First-principles data

Σ9 (221)[1-10] symmetric tilt grain boundary in CsCl-type NiAl doped with interstitial nitrogen, 1.35 solute atoms per nm²; PBEsol (remark: not checked against measurements; a lower structure may exist); most-stable-site segregation energy, bulk NiAl same-site reference, negative when bound -1.28 eV